DFT results

Task: estimate the DFT (r2SCAN) result for MgPd5 (Cmmm) (at 1.5 GPa).
Answer: maximum first-shell bond length around palladium 2.792 Å and volume strain εV -0.923 %